Ta2GaC (R-3m) by hybrid DFT (HSE06) → calculated electronic band gap 0.00 eV
ScGaAl₂N₄ (Cm, #8), uniaxial strain ε = -1% along [001] by DFT (r2SCAN) → calculated min. direct gap 3.866 eV
MgMnO3 (R-3) by hybrid DFT (HSE06) (remark: not the ground state) → calculated electronic band gap 4.00 eV
BaCaSnO₄ (Cmcm, #63), same cell size and shape as BaSrSnO₄ by hybrid DFT (HSE06) (remark: without LO-TO splitting) → top zone-centre optical mode 760 cm-1
ScRu₃C (Pm3̄m, #221) by hybrid DFT (HSE06) → heat of formation -0.46 eV per atom
Ta₂Ti₃Ge (R3̄m, #166), same cell size and shape as Ta₂V₃Ge by hybrid DFT (HSE06) → calculated electronic band gap 0.00 eV
Pb₆ZnSTe₆ (R3m, #160) by hybrid DFT (HSE06) (remark: doubtful: the cells may differ in a second way, such as a distortion that only some of them made, so their differences needn't come from the stated change) → nearest-neighbor distance averaged over all atoms 3.049 Å, lattice parameter along the a axis 4.459 Å, Zn-site bond length averaged over the 6 nearest neighbours 3.012 Å
Pb₂ZnSeS₂ (C2/c, #15) by AM05 (remark: doubtful) → electron band mass 0.26 mₑ